compound	symmetry	system	method	binding energy for single-H insertion [eV]	volume change on inserting one H atom [Å3]	change in total magnetic moment of the cell on adding one H atom [Bohr magnetons]
monoclinic Sc₁₂V₈C₁₉	P2/m, monoclinic	hydrogen interstitial defect	r2SCAN	1.20	-1.0	0.00